amorphous SiO2 with 4.1 OH/nm², bis(ethylcyclopentadienyl)ruthenium adsorbed on a full inhibitor layer of butylphosphonic acid (bound by BuPO3H2 + OH* → PC4H10O3* + H2O; 3.4 per nm²), 1.45 nm² slab cell, gas phase at 10 Pa
functional: transition-state theory on rev-vdW-DF2//r²SCAN+rVV10
remark: not checked against measurements; one patch of a glass that a learned potential made; the slab has a lower form; with estimated vibrations
log10(θ) at adsorption-desorption equilibrium for the intact molecule, 250 °C, reactions ignored: -8.3